DFT results

[rev-vdW-DF2] Sn₃CdO₄ (space group #99), on the lattice of CuSn3O4: nearest-neighbor distance averaged over all atoms = 2.207 angstrom, average Cd-site bond length (4 nearest neighbors) = 2.204 angstrom
[DFT (PBEsol)] Fe₄MnB₂P (space group #140), -4.5% biaxial strain in the (100) plane, other dimensions held: nearest-neighbor distance averaged over all atoms = 2.008 angstrom, smallest first-neighbour distance of manganese = 2.056 angstrom, distance from manganese to the furthest atom in its first coordination sphere = 2.146 angstrom
[PBE+D3(BJ)] In₃Sb₃SeTe₈ (space group #8), +1.6% biaxial strain in the (001) plane, other dimensions held: nearest-neighbor distance averaged over all atoms = 2.948 angstrom, smallest first-neighbour distance of selenium = 2.729 angstrom, distance from selenium to the furthest atom in its first coordination sphere = 2.774 angstrom
[DFT (PBE)] MoZr₃Si₄ (space group #6), on the lattice of Ti3MoSi4: nearest-neighbor distance averaged over all atoms = 2.463 angstrom, average Zr-site bond length (7 nearest neighbors) = 2.630 angstrom